Computed values

Within r2SCAN, Al5C3N in P63mc is found to have an average on-site force constant of Al of 272 N/m, an average on-site force constant of C of 320 N/m and an average on-site force constant of N of 258 N/m.

Within r2SCAN, AuAlS₂ in P6₃/mmc is found to have an average on-site force constant of Au of 116 N/m, an average on-site force constant of Al of 153 N/m and an average on-site force constant of S of 191 N/m.

Mn₃Fe₃Si₂ in R3m was studied in r2SCAN, where its average on-site force constant of Mn equals 180 N/m, its average on-site force constant of Fe equals 169 N/m and its average on-site force constant of Si equals 141 N/m.

Within r2SCAN, RbIO₄ (rubidium periodate) in I4₁/a is found to have an average on-site force constant of Rb of 38 N/m, an average on-site force constant of I of 995 N/m and an average on-site force constant of O of 234 N/m.

Th2Pd2In in P4/mbm was studied in r2SCAN, where its average on-site force constant of Th equals 102 N/m, its average on-site force constant of Pd equals 68 N/m and its average on-site force constant of In equals 63 N/m.

Within r2SCAN+U, Ni₁₅Ti₄O₂₄ in P-3m1 is found to have an average on-site force constant of Ni of 233 N/m, an average on-site force constant of Ti of 497 N/m and an average on-site force constant of O of 208 N/m.

AgAlSe₂ (silver aluminium selenide) in P4₂/m was studied in r2SCAN+rVV10, where its average on-site force constant of Ag equals 72 N/m, its average on-site force constant of Al equals 168 N/m and its average on-site force constant of Se equals 133 N/m.

Sc(NH₃)Cl₃ in P-1 was studied in r2SCAN+rVV10, where its average on-site force constant of Sc equals 189 N/m, its average on-site force constant of N equals 806 N/m, its average on-site force constant of H equals 265 N/m and its average on-site force constant of Cl equals 74 N/m.